Pd substituting for Cu at the (211) twin boundary in θ-CuAl2, one solute atom per 0.74 nm²
functional: r²SCAN
remark: not checked against measurements
energy of the solute at its most stable segregation site minus that on a substitutional site in bulk CuAl2: -0.17 eV